First-principles data

compound, space group, case, method, result
SnPOF7, Pbca, Sb on Sn's site, "the study of a defect (r2SCAN+rVV10, along one configuration coordinate)", defect emission linewidth (FWHM) at room temperature 0.84 eV; Huang-Rhys factor of the defect 59.8
Dy5SnSe4, I4/m, -, r2SCAN+rVV10, B_0 82 GPa
MnFeCo6, Amm2, -, r2SCAN+rVV10, B_0 197 GPa
Cu3Au-type Ni3In, -, -, PBEsol, B_0 179 GPa
Cu16Fe7InSn8Se32, I-42m, (001)-oriented surface, r2SCAN, surface energy σ 0.40 J/m²
Sr2AlNbO6, Fm-3m, -, an optimally tuned hybrid (PBE-based), tuned short-range Fock exchange fraction α 25.5 %; position variance ⟨r²⟩ − ⟨r⟩² of the tuning Wannier function 1.22 Å²
Ta2NbAlB8, P6/mmm, -, r2SCAN, V/N 9.0 Å³ per atom
Ce2BiN, P4/nmm, -, r2SCAN+rVV10, volumetric mass density 8.09 g/cm^3; ΔE vs. competing phases -3 meV/atom; cohesive energy per atom 5.46 eV/atom; DOS at the Fermi level 0.61 per eV per atom
GeSiTe3, P1, -, HSE06, calculated direct band gap 1.77 eV; calculated band gap with SOC 1.57 eV
Ca8Sn15GeO40, Cm, -, HSE06, calculated electronic band gap 3.27 eV
Rh4Ga3Si, R3, -, r2SCAN, modulus of rigidity 62 GPa; elastic modulus 168 GPa
Zr4BN3, Cmcm, -, r2SCAN+rVV10, V/N 12.4 Å³ per atom